First-principles data

Calculations on Al on the Si site in zirconium silicide ZrSi$_2$ [Cmcm] (Si site, Wyckoff 4c, nearest neighbor Si, d$_{NN}$ = 2.39 Å) with LAK + defect scattering theory (remark: not checked against measurements) yield a direction-averaged residual resistivity per atomic percent in the dilute limit of 3.67 μΩ cm per at.%.
Calculations on an unsupported 8-cation-layer (011) slab cleaved from ferroelectric o-Hf$_{0.5}$Zr$_{0.5}$O$_2$ (Pca21) (c as the polar axis, Hf layers alternating with Zr layers, 37 Å² surface cell with 2 H⁺ bound to the negative side and 2 OH⁻ to the positive side) with PBEsol on r²SCAN+rVV10 geometries (remark: not checked against measurements; includes the effect of the field from its faces' net charge; rough, as the bare film leaves this phase) yield an energy of reaction of the pristine film with H$_2$O, per charge pair formed on its faces (negative if exothermic) of -0.735 eV.
With r²SCAN-D4//ωB97X-D3(BJ), we obtain for the gas-phase dissociative electron attachment e⁻ + Si(OMe)(OEt) → Si(OMe) + OEt⁻ (remark: not checked against measurements) a thermochemical threshold at 0 K of 3.00 eV.
Calculations on 2H-phase MoSe$_2$ (P63/mmc) with 1.56% Br-for-Se substitution (dopant concentration 5.0×10²⁰ cm⁻³) (neutral dopants periodically arranged in the layered bulk, cell fixed to the undoped r2SCAN+rVV10 one, spin-orbit interaction omitted) with LAK on r²SCAN+rVV10 geometries (remark: the same calculation in HSE06 missed its lab check; the mass is rough, as the band is strongly mixed; the sampled k-points may miss some valleys) yield an electron Drude effective mass of 0.750 m_e and an unscreened free-carrier plasma energy of 0.963 eV.
Calculations on Rh on the Al site in Al-Sc compound Al$_3$Sc [Pm$\bar{3}$m] (chemical potentials bounded by the elemental phases or spontaneous vacancy formation, competing compounds not considered) with optB86b-vdW on r²SCAN geometries (remark: not checked against measurements) yield a dissolution energy of Rh from bulk Rh (Al-rich) of -1.21 eV and a dissolution energy of Rh from bulk Rh (Sc-rich) of -1.85 eV.
With r²SCAN+rVV10, we obtain for ZrO$_2$ in the tetragonal P42/nmc structure with Er replacing 18.8% of the cations, charge-balanced by vacancies on 4.69% of the O sites (stress-free, Zr$_{26}$Er$_6$O$_{61}$ SQS supercell, one configuration) (remark: not checked against measurements; nearer to cubic than to tetragonal) a one third of the trace of the optical dielectric tensor of 4.88.
Calculations on the reaction CCCCC* → CCCC* + C* on Al/Co-terminated CoAl(110) with RPBE//rev-vdW-DF2 (remark: not checked against measurements) yield a reaction energy relative to isolated adsorbed species, without coadsorbate interactions of -0.18 eV.
With r²SCAN-D4//ωB97X-D3(BJ), we obtain for the gas-phase dissociative ionization e⁻ + CH2=CMeCOOMe → CH3C(CH2)CO⁺ + OCH3 + 2 e⁻ (parent molecule: methyl methacrylate) a thermochemical threshold at 0 K of 10.74 eV.
With rev-vdW-DF2, we obtain for the CH3N(C)CH2CNCH + O → CH3N(C)CH2CNC + OH reaction with all species adsorbed on Ni(111) (remark: this method missed its lab check) a reaction barrier referenced to the separately adsorbed reactants of 1.28 eV.
With r²SCAN+rVV10, we obtain for a top Al atom (originally bonded to 3 O and 3 F) carrying 1 OCH3 (the surface has 1 F fewer) on F-terminated α-Al$_2$O$_3$(0001) (15.3 F/nm²) (periodic surface cell, 1.37 nm² in area) a net Bader charge on the Al atom of 2.61 e, a net Bader charge of all ligands of -0.84 e, a Δz(Al), outward positive of 0.01 angstrom, a minimum Al-surface bond length of 1.77 angstrom and a number of surface atoms still bonded to the Al atom of 5.
Calculations on the reaction O-H* + HfCl4 → O-HfCl3* + HCl at a full inhibitor layer of pivalic acid (bound by tBuCOOH + OH* → C5H9O2* + H2O; 2.8 per nm²), less one molecule per cell, on amorphous SiO2 with 4.1 OH per nm² (1.45 nm² cell, gas at 10 Pa) with transition-state theory on r²SCAN+rVV10 (remark: not checked against measurements; one patch of a glass that a learned potential made; the slab has a lower form; with estimated vibrations) yield an Arrhenius activation energy at 250 °C, relative to the adsorbed state of 0.53 eV, a log10 of the first-order pre-exponential factor for reaction of the adsorbed species in s⁻¹ at 250 °C of 13.1, a log10 k$_{fwd}$ (k$_{fwd}$ in s⁻¹, adsorbed reactant) at 250 °C of 8.0, a log10 of the backward rate constant (s⁻¹) at 250 °C of 10.1, an Arrhenius activation energy for desorption of the gaseous product at 250 °C of 0.38 eV and a log₁₀ of the Arrhenius prefactor for desorption of the gaseous reaction product, in s⁻¹, at 250 °C of 15.6.
With DFT-PBEsol, we obtain for gold as a solute on the (0001) face of Ru [P6$_3$/mmc] (non-reconstructed (01$\bar{1}$9) stepped surface, terraces of average width 10.5 Å bounded alternately by A and B steps, for the densely packed B step with triangular microfacets, Au line density 1/(8.1 Å) along the step, atomic Au adsorbed on the terrace in the fcc position) a height h above the ideal (unrelaxed) terrace of 2.11 angstrom and a d$_{min}$(Au-Ru) of 2.67 angstrom.
Calculations on the initial uptake of bis(ethylcyclopentadienyl)ruthenium after the inhibitor hexamethyldisilazane (100 Pa; a full layer wherever it stays) on bare Ru(0001) versus amorphous Si$_3$N$_4$ with 4.3 NH$_2$ and 4.3 NH per nm² (at 10 Pa precursor) with transition-state theory on rev-vdW-DF2//r²SCAN+rVV10 (no better than guessing on published processes) (remark: this method missed its lab check on sticking probabilities; first steps on ideal surfaces, not a film's selectivity; one patch of a glass that a learned potential made; the slab has a lower form; this approach missed its lab check on selectivity; uptake on Ru(0001) is rough; uptake on Si3N4 is rough) yield a decadic logarithm of the uptake rate ratio r(Ru(0001))/r(Si$_3$N$_4$) at 150 °C of 15.8, a decadic logarithm of the uptake rate ratio r(Ru(0001))/r(Si$_3$N$_4$) at 250 °C of 12.7 and a decadic logarithm of the uptake rate ratio r(Ru(0001))/r(Si$_3$N$_4$) at 350 °C of 10.7.
With harmonic transition-state theory on rev-vdW-DF2, we obtain for the surface dissociation step CH$_2$CCH* + * → CHCCH* + H* on Ni/Si-terminated NiSi(111) (remark: this method missed its lab check on barriers) a log10 k$_f$(200 °C) in s⁻¹ of 1.3, a log10 k$_f$(300 °C) in s⁻¹ of 3.3, a log10 k$_f$(400 °C) in s⁻¹ of 4.7 and a base-10 logarithm of the per-site reverse rate constant in s⁻¹ at 300 °C and unit coverages of 1.7.
With ωB97M-V//ωB97X-D3(BJ), we obtain for the gas-phase electron-impact dissociative ionization GaHF + e⁻ → F⁺ + GaH + 2e⁻ (remark: not checked against measurements) a thermochemical threshold at 0 K of 21.38 eV.
With DFT-r2SCAN, we obtain for Sn impurity at the bcc Mo Σ9 (114)[1$\bar{1}$0] symmetric tilt GB (substitutional at Mo site, 4.75 solute atoms/nm²) a minimum Sn–Mo separation of 2.76 angstrom, a Bader partial charge on the Sn solute of 0.01 e and a solute-induced expansion normal to the boundary (relative to the clean boundary) of 0.20 angstrom.
With rev-vdW-DF2 + harmonic transition-state theory, we obtain for inward diffusion of O at the Ir(111) surface (1.7 O atoms/nm², from its most stable site on the surface to that up to 2.15 Å deep) a log₁₀ k (T = 200 °C, k in s⁻¹) of -19.8, a log₁₀ k (T = 300 °C, k in s⁻¹) of -14.2 and a log₁₀ k (T = 400 °C, k in s⁻¹) of -10.2.
With DD-r²SCAN, we obtain for H in an interstitial position neighboring P on the Si site in 3C-SiC [F$\bar{4}$3m] (ground-state structure at each charge state q) (remark: not checked against measurements) a principal value of the isotropic elastic dipole tensor, P, for q = 0 (positive = expansive) of -0.5 eV.
With r²SCAN with semicore states, we obtain for a Zn atom (bonded to 5 O at 1.89 to 2.42 Å) in amorphous In-Ga-Zn oxide (In:Ga:Zn = 3:2:1) (defect-free, quenched sample 1) (remark: such values missed their lab check; a learned potential made the glass) a zinc-67 quadrupolar coupling C_Q of -24.2 MHz.
With harmonic transition-state theory on RPBE//rev-vdW-DF2, we obtain for the reaction Nb(N(CH3)2)* → Nb(CH3NCH2)* + H* on Si-terminated NbSi2(10-12) (remark: the barrier may be too low, as DFT didn't follow the whole path) a log10 k$_f$(200 °C) in s⁻¹ of 1.9, a log10 k$_f$(300 °C) in s⁻¹ of 3.8, a log10 k$_f$(400 °C) in s⁻¹ of 5.1 and a base-10 logarithm of the per-site reverse rate constant in s⁻¹ at 300 °C and unit coverages of 6.7.
With LC-ωPBE-D3(BJ)/SMD//B3LYP-D4 with no outer waters and a literature proton hydration energy, we obtain for the aqueous equilibrium [Cu(SO4)(H2O)3]⁻ ⇌ [Cu(SO4)(OH)]²⁻ + 2 H2O + H⁺ (ligand, in any protonation state: sulfate) (remark: the same calculation in ωB97M-V/SMD missed its lab check; the method's mean absolute error on like measurements is 4.1 log units) an ionisation constant pKa at 25 °C of 7.9.
With DFT-r2SCAN, we obtain for a Zn atom (bonded to 4 O; to 5 O without the defect; 2.25 Å from the defect) at an O vacancy holding one H (charge +1; as H on metal; the missing O was bonded to 2 Ga and 1 Zn; nearest metals Ga at 1.8 Å, Zn at 2.3 Å, Ga at 2.3 Å, Zn at 3.1 Å and Ga at 3.1 Å) in amorphous In-Ga-Zn oxide (In:Ga:Zn = 1:3:6) (remark: not checked against measurements; a learned potential made the glass; without the cell's charged background, about 0.2 eV higher per unit of positive charge; with the core hole its sign may differ) an initial-state ΔBE(Zn 1s) vs. the Zn mean in the defect-free film of 0.56 eV and an initial-state chemical shift of the Zn 1s XPS binding energy from the same atom's defect-free value of 0.46 eV.
Calculations on interstitial N at the coincidence interface of Si-terminated CoSi2(111) with two sheets of graphene (1.10 nm² per solute atom, 3:7 coincidence of surface unit cells, 10.9° in-plane rotation, strain in graphene of 0.1% and 0.1%) with r²SCAN+rVV10 (remark: not checked against measurements; an idealized interface, with no sites tried inside the graphene) yield an E$_{seg}$,FS (interstitial site in bulk CoSi$_2$, solute on the CoSi$_2$ fracture surface, negative if favourable) of -1.15 eV.
With LAK on r²SCAN geometries, we obtain for an O atom (bonded to 4 Zn; 2.91 Å from the defect) at interstitial H (charge -1; as a hydroxyl; nearest metals Zn at 2.2 Å, Zn at 2.3 Å, Zn at 2.4 Å, Zn at 2.6 Å and In at 2.8 Å) in amorphous In-Zn mixed oxide with a molar In-to-Zn ratio of 1:3 (remark: such values missed their lab check; a learned potential made the glass; it may ionize in a larger cell; metals trap two of the electrons, and in HSE06 such forms are almost never as stable as charge +1) a NQCC C_Q for ¹⁷O of -2.47 MHz.
Calculations on aqueous-phase scission of the silicon–oxygen bond in SiF$_3$-OSi(OH)$_3$ (a molecular model for SiO$_2$) by the OH⁻ ion (1 M etchant, 3 more waters treated explicitly, associative channel) with B3LYP-D4/C-PCM (remark: this method missed its lab check) yield a rise in G at 25 °C evaluated between the same two points as the ωB97M-V barrier of 73.9 kJ/mol.
With RPBE//rev-vdW-DF2, we obtain for the reaction Mo(N(CH3)2)3* → Mo(N(CH3)2)2* + N(CH3)2* on Si-terminated tetragonal MoSi2(112) (remark: the surface itself rearranges; the barrier may be too low, as DFT didn't follow the whole path) a forward activation barrier from the adsorbed reactant of 0.55 eV.
With scalar-relativistic PBE0, we obtain for an isolated pair of neutral F and Y atoms (lowest electronic state found, spin-unrestricted) (remark: unlike r2SCAN's) a N$_α$ − N$_β$ at R = 0.3 Å of 2, a N$_α$ − N$_β$ at R = 0.35 Å of 2, a N$_α$ − N$_β$ at R = 0.4 Å of 2, a N$_α$ − N$_β$ at R = 0.45 Å of 2, a N$_α$ − N$_β$ at R = 0.5 Å of 2 and a N$_α$ − N$_β$ at R = 0.6 Å of 2.
With PBEsol ΔSCF on r²SCAN+rVV10 geometries, we obtain for a C atom (bonded to 2 H, C and Ru) of intact adsorbed (2,4-dimethylpentadienyl)(ethylcyclopentadienyl)ruthenium on hydroxylated m-HfO$_2$($\bar{1}$11) slab with 2.3 singly coordinated and 2.3 bridge-bonded OH groups per nm² of surface (adsorbed at an areal density of 0.76/nm²) (remark: its lab check passed, but had no case like this) a C 1s binding energy (referenced to the vacuum level of the adsorbate-free surface, calibrated to one measured line) of 288.99 eV.
Calculations on a ferroelectric o-phase (Pca21) Hf$_{0.5}$Zr$_{0.5}$O$_2$ (001) layer between two grounded Ti-terminated TiN (111) contacts (8 cation planes thick, ordered alloy, rock-salt TiN strained to fit the film, abrupt single-domain model, polarization counted from cubic fluorite, with 1/6 O removed for each outermost cation at its top interface) with PBEsol on r²SCAN+rVV10 geometries (remark: not checked against measurements; a band edge is near the Fermi level in r2SCAN+rVV10, so carriers may spill into the film) yield a change in mean electron barrier of both interfaces on polarization reversal (P$_{up}$ − P$_{down}$) of -0.07 eV.
With rev-vdW-DF2, we obtain for copper adatom on free-standing single-layer 1T-SnS$_2$ a stable charge state at midgap Fermi level of 1 e.
With r²SCAN+rVV10, we obtain for Ti-doped polar orthorhombic ZrO$_2$ (Pca2₁) with Ti on 3.12% of cation sites (σ = 0, Zr$_{31}$TiO$_{64}$ SQS (one configuration), monodomain, direction 1 = longest axis, direction 3 = +P defined from the fluorite structure) a clamped-ion term e33^(0) of 0.67 C m⁻², an ionic contribution to the piezoelectric coefficient e33 of -2.54 C m⁻² and an unrelaxed-ion elastic constant C33 of 424 GPa.
Calculations on a phosphorus–indium divacancy in indium phosphide InP (charge +1, spin 1/2, about Cs symmetry, nucleus: P with 4 In at 2.55 to 2.57 Å, 4.07 Å from the atom with the most spin) with DFT-HSE06 (remark: the isotropic part lacks core polarization) yield a ³¹P A-tensor principal component of least magnitude of 11.6 MHz, a ³¹P hyperfine parameter A$_{yy}$ (principal value of intermediate magnitude) of 12.1 MHz and a ³¹P principal hyperfine coupling constant (largest in magnitude) of 57.4 MHz.